Calculated properties

CsAuO2 in No. 63 by HSE06 → magnetic moment per atom 0.00 μB/atom